Computed values

DFT (PBEsol) gives a sheet of ZrSSe an E_vac − E_VBM of 5.78 eV.
DFT (PBE) gives a 2D sheet of ordered W0.5Mo0.5S2 (+0.75% in-plane biaxial strain) an E_vac − E_VBM of 5.78 eV.
LAK predicts that a 2D sheet of ordered In0.5Ga0.5Se (remark: doubtful) has an E_vac − E_VBM of 6.25 eV.
DFT (PBEsol) predicts that a sheet of GeBi2Te4 has an E_vac − E_VBM of 5.16 eV.
rSCAN gives a 2D sheet of GeSb2Te4 (uniaxial strain of -0.5% in the sheet plane, transverse to the shortest primitive vector) (remark: doubtful) an E_vac − E_VBM of 4.71 eV.
HSE06@PBE gives a 2D sheet of WSSe (+0.8% in-plane biaxial strain) (remark: doubtful) an E_vac − E_VBM of 5.98 eV.
r2SCAN meta-GGA predicts that a 2D sheet of Bi2GaSbTe6 (fixed Bi2InSbTe6 cell) has an E_vac − E_VBM of 5.21 eV.
DFT (PBEsol) predicts that a sheet of SnO (+4% biaxial strain in its plane) has an E_vac − E_VBM of 5.26 eV.
DFT (PBEsol) predicts that a sheet of InGaSeTe (+1.2% biaxial strain in its plane) (remark: doubtful) has an E_vac − E_VBM of 5.05 eV.
HSE06@PBE predicts that a 2D sheet of ordered AlSe0.75S0.25 has an E_vac − E_VBM of 6.31 eV.
DFT (PBEsol) predicts that a sheet of GeSn3O4 has an E_vac − E_VBM of 5.46 eV.
HSE06 hybrid DFT predicts that a 2D sheet of CdSb2SnS6 has an E_vac − E_VBM of 6.09 eV.
DFT (PBEsol) predicts that a 2D sheet of GeSiO3 has an E_vac − E_VBM of 5.91 eV.
DFT (PBE) predicts that a 2D sheet of AlN has an E_vac − E_VBM of 5.32 eV.
WC predicts that a 2D sheet of ordered In0.5Ga0.5S (remark: doubtful) has an E_vac − E_VBM of 6.47 eV.
DFT (PBEsol) gives a sheet of SnS2 an E_vac − E_VBM of 6.75 eV.
HSE06 hybrid DFT gives a 2D sheet of MoS2 an E_vac − E_VBM of 6.32 eV.
DFT (PBEsol) predicts that a sheet of WTe2 (+1.6% uniaxial strain in its plane, at right angles to a shortest lattice vector, other dimensions held) has an E_vac − E_VBM of 4.79 eV.
DFT-LDA gives a 2D sheet of ordered GeAs0.5P0.5 (+4.5% in-plane biaxial strain) (remark: doubtful) an E_vac − E_VBM of 5.52 eV.
rev-vdW-DF2 gives a 2D sheet of PbO (uniaxial strain εxx = +1%, x ∥ shortest lattice vector) an E_vac − E_VBM of 4.75 eV.
PBE0@PBE gives a 2D sheet of GeP an E_vac − E_VBM of 6.34 eV.
HSE03 predicts that a 2D sheet of SnSSe has an E_vac − E_VBM of 6.62 eV.
HSE06@PBE predicts that a sheet of Sn3Se5S (+2% biaxial strain in its plane) (remark: doubtful) has an E_vac − E_VBM of 6.65 eV.
r2SCAN meta-GGA gives a sheet of WMoO6 (+2.4% uniaxial strain along a shortest lattice vector, other dimensions held) (remark: doubtful) an E_vac − E_VBM of 8.46 eV.